First-principles data

r2SCAN on HSE06 geometries gives an oxygen–hafnium divacancy (VO–VHf) in monoclinic HfO$_{2}$ (P2$_{1}$/c, no. 14) (charge -3, spin 1/2, on the O site with 3 Hf at a mean 2.08 Å, about C1 symmetry, nucleus: Hf with 6 O at 2.03 to 2.23 Å, with the most spin) (remark: hardly checked against measurements for such a metal; the orbital term is left out, and may be large; the isotropic part lacks core polarization) an isotropic ¹⁷⁷Hf hyperfine coupling a of 262 MHz and an axial ¹⁷⁷Hf hyperfine coupling b (A∥ = a + 2b) of 13.9 MHz. rev-vdW-DF2 predicts that NHNH_ad → 2 NH_ad on Ru(10-15) (remark: this method missed its lab check) has an activation barrier from the adsorbed reactant of 0.66 eV and an energy of the transition state relative to the gas-phase reactant of -2.53 eV. r2SCAN-D4//ωB97X-D3(BJ) gives the Br⁺ + N + 2e⁻ channel in the electron ionization of gas-phase NBr (remark: not checked against measurements) a thermochemical threshold energy at 0 K of 14.23 eV. DFT-r2SCAN predicts that a freestanding 1.7 nm (001) film of TiSi$_{2}$ (Fddd, no. 70) (axes chosen so that a < b < c, slab of 8 atomic layers, ordered F overlayer adsorbed on top at a coverage of 5.1 nm⁻², at 300 K, current in the [1-10] direction, from atomic-sphere projections) has a share of the ballistic conductance (layer 6 from the top, Ti/Si) of 12.2 %, a share of the ballistic conductance (layer 7 from the top, Ti/Si) of 11.3 % and a share of the ballistic conductance (layer 8 from the top, Ti/Si) of 18.3 %. r2SCAN ΔSCF on HSE06 geometries predicts that an O atom (bonded to 4 Hf at 2.05 to 2.63 Å; 1.7 Å into the amorphous HfO2 from the interface) in a stack of amorphous HfO2 on amorphous InGaZn4O7 (remark: atoms' shifts narrowly missed their lab check; one small model of the interface; includes this model's interface dipole) has a core-level O 1s binding-energy shift (relative to the mean line inside the amorphous InGaZn4O7) of -0.14 eV. r2SCAN+rVV10 predicts that SiMe3(OEt) adsorbed on α-cristobalite SiO2(101) with 4.9 single silanols per nm² (not dissociated, surface concentration 0.61E14 cm-2) has a shortest hydrogen bond (O-H···O, from the surface's H to the acceptor) of 1.61 Å, a largest change in Si-O bond length on adsorption of 0.022 Å, a largest change in C-O bond length on adsorption of 0.019 Å and a largest change in Si-C bond length on adsorption of -0.011 Å. DFT-r2SCAN predicts that a vacancy of O next to interstitial H in bixbyite In2O3 (Ia-3) (net spin 1 μB at charge +2 and 0 μB at charge +1, in a metastable form at charge +2) (remark: one charge is never the lowest (negative U); the pair isn't bound at some charges) has a mass-weighted displacement ΔQ between the charge states (+2/+1) of 5.00 amu^½ Å and a largest displacement of an atom between the charge states (+2/+1) of 1.70 Å. DFT-HSE06 predicts that a vanadium substituent on the Mo sublattice of unsupported monolayer 2H-MoSe$_{2}$ (remark: such sites, shapes and spins missed their lab check) has a net spin moment (charge +1) of 2 μB, a distance from the V atom to its nearest neighbour, Se (charge +1) of 2.47 Å, a Bader charge of the V atom (charge +1) of 1.31 e, a net spin moment (charge 0) of 1 μB, a distance from the V atom to its nearest neighbour, Se (charge 0) of 2.44 Å and a Bader charge of the V atom (charge 0) of 1.31 e. LAK on r2SCAN+rVV10 geometries predicts that V-doped 2H-MoSe$_{2}$ (P63/mmc, 12.5% of Mo sites substituted, 2.0×10²¹ cm⁻³) (layered bulk, neutral dopants in a periodic supercell, undoped r2SCAN+rVV10 lattice parameters, without SOC) (remark: not checked against measurements; one dopant per cell can't show mixed charge states) has a number of free holes per dopant of 1. B2GP-PLYP-D3(BJ)//ωB97X-D3(BJ) gives gaseous CrO2Br2 (name: dibromodioxochromium) (remark: not checked against measurements; the double hybrid and the other functionals disagree; spin-contaminated) a vertical ionization energy of 11.65 eV, an adiabatic ionization energy (the cation is rearranged) of 13.35 eV, a vertical electron affinity of 1.54 eV, an adiabatic electron affinity of 1.23 eV and an anion vertical detachment energy of 1.25 eV. scalar-relativistic CCSD(T) predicts that an isolated pair of neutral Ti and Cr atoms (lowest electronic state found, relative to the separate atoms) (remark: not checked against measurements; less sure, as one determinant describes the pair poorly) has an interaction energy (1.4 Å apart) of 3.858 eV, an interaction energy (1.5 Å apart) of 1.739 eV and an interaction energy (1.6 Å apart) of 0.261 eV. DFT-r2SCAN gives substitutional F on the O site in amorphous In-Zn-O (In:Zn = 1:1) (remark: a learned potential made the glass; not checked against measurements) a standard deviation over sites of the reaction energy of filling the O vacancy (from ½F2, charge +2 when empty and +1 when filled, Fermi level at the conduction band minimum) of 0.30 eV.